First-principles data

We ran PBEsol on HSE06 geometries on the Al-vacancy pair (Al_Zn–Vac_Zn) in wurtzite ZnO (charge 0, spin 1/2, about C1 symmetry, nucleus: Zn with 4 O at 1.94 to 2.00 Å, 2.0 Å from the atom with the most spin) and found that its ⁶⁷Zn quadrupolar coupling constant C_Q is 12.6 MHz and its Voronoi spin population of the atom is 0.013 electrons.
We ran PBEsol on HSE06 geometries on the Ga-O pair (Ga_Zn–O_i) in InGaZnO4 [P2/m] (Ga and Zn ordered in rows, charge 0, spin 1/2, about C1 symmetry, nucleus: Zn with 6 O at 2.00 to 2.29 Å, 2.29 Å from the atom with the most spin) (remark: this charge is never the stable one) and found that its ⁶⁷Zn quadrupolar coupling constant C_Q is -10.3 MHz and its Voronoi spin population of the atom is 0.026 electrons.